mercuric telluride (P3221, trigonal), cobalt replacing mercury, 1 of 12 replaced by PBEsol+DMFT -> largest screened d-shell local moment in the paramagnetic phase 2.883 μB, max. d-shell μ_inst 2.917 μB